First-principles data

Within GGA-PBEsol, SnGeSi₄ (space group Imm2) is found to have a formation energy of 0.09 eV/atom. Within r²SCAN+D3(BJ)+SOC, In₂Ga₂As₃Sb (space group P3m1) ([1-100] axis strained uniaxially by +0.8%) is found to have a volume of 26.9 Å³/atom.